a-SiO$_2$ (4.1 OH/nm²), reaction O-H* + Ta(NMe2)5 → O-Ta(NMe2)4* + HNMe2 (Ta(NMe2)5 = pentakis(dimethylamido)tantalum) at a full inhibitor layer of (dimethylamino)trimethylsilane (bound by SiMe3(NMe2) + H* → SiC3H9* + C2H7N; 2.8 per nm²), 1.45 nm² slab cell, gas phase at 10 Pa
functional: transition-state theory on HSE06-D3(BJ)//r²SCAN+rVV10
remark: not checked against measurements; a higher saddle may lie on the way; one patch of a glass that a learned potential made; the slab has a lower form; with estimated vibrations
Arrhenius activation energy of the reaction from the adsorbed state (250 °C): 3.23 eV
log10 of the rate constant of the reaction from the adsorbed state in s⁻¹ (250 °C): -18.4
log10 of the reaction probability per collision (250 °C): -35.1

a-Si$_3$N$_4$ with 4.3 F/nm² and 4.3 NH/nm², reaction SiMe3(NMe2) → SiMe3* + NMe2* (opening one of the surface's Si-N bonds; SiMe3(NMe2) = (dimethylamino)trimethylsilane), 1.16 nm² slab cell, gas phase at 10 Pa
functional: transition-state theory on ωB97M-V//r²SCAN+rVV10
remark: r2SCAN+rVV10 missed its lab check on sticking probabilities; its edge-sharing tetrahedra may be unusually reactive; one patch of a glass that a learned potential made; the saddle covers only part of the step; the slab has a lower form; with estimated vibrations
Arrhenius activation energy of the reaction from the adsorbed state (250 °C): 1.06 eV
log10 of the rate constant of the reaction from the adsorbed state in s⁻¹ (250 °C): 0.4
log10 of the reverse rate constant in s⁻¹ (250 °C): 2.7
log10 of the forward rate per site in s⁻¹, ignoring the reverse reaction (250 °C): -6.5